CaZrMn4Si4 (space group P4/mmm) by PBEsol => cell parameter a 3.777 Å, length of lattice vector c 10.31 Å
IrRhCoNi (space group R3m), (11-20) surface, 7.9 Å film by MACE-MPA-0 (machine-learned potential) => surface energy 2.43 J/m²
HfN (space group P6_3/mmc), (10-10) slab, 5.4 Å film by r2SCAN+D3(BJ) => E_vac − EF 3.98 eV [measured: HfN (Fm-3m): work function 3.7 eV]
Ta2WTiC4, (100) thin film, about 9 Å thick, with Hf for the outermost Ti by PBEsol => mean nearest-neighbour (NN) spacing 2.103 Å, thickness between the outermost atoms 6.756 Å, nearest-neighbour separation between a substitutional atom and the host film 2.179 Å
La2Ni2Ga (space group Cmmm), (1 1 0) slab, 11.3 Å film by rev-vdW-DF2 => calculated electronic band gap 0.00 eV
Ta4AlC3 (space group P63/mmc) by PBEsol => density of electronic states g(E) within roughly 0.4 eV on either side of the Fermi level 0.303 states/eV per atom
HfTaFe4 (space group F-43m) by r2SCAN+rVV10 => density of electronic states g(E) within roughly 0.4 eV on either side of the Fermi level 0.696 states/eV per atom, degree of spin polarisation around EF -1.02 %, maximum atom-resolved spin moment 2.329 μ_B
TaCo3 (space group P63/mmc), (10-10) surface, 8.8 Å film by HSEsol => net spin moment 0.76 μ_B/atom
SrRuAgP (space group P4/nmm), neutral missing Ru atom, 32-atom cell by PBEsol+DMFT => largest lasting magnetic moment of any d shell in the paramagnetic regime 0.087 μ_B, largest instantaneous d-electron local moment 1.432 μ_B
Ga2S2Te, Bi atom occupying a Te lattice site in a sheet, 1 in 12 by r²SCAN => E_vac − EF 5.36 eV
LaAu2Ag2 (space group I4/mmm), (1 0 0) slab, 8.0 Å film by r²SCAN => surface energy 1.08 J/m²
Hf3ZrCr2Mn6 (space group R3m) by LDA => density of electronic states g(E) within roughly 0.4 eV on either side of the Fermi level 1.192 states/eV per atom, degree of spin polarisation around EF 11.30 %, maximum atom-resolved spin moment 0.576 μ_B